PBE+D3(BJ) run on InGa₂Al₃P₆ (P31m) (remark: doubtful: it includes the strain energy of another functional's geometry) finished: energy relative to the composition-weighted average of GaAlP₂ and InAlP₂ in their P3m1 forms = -5.635 meV atom⁻¹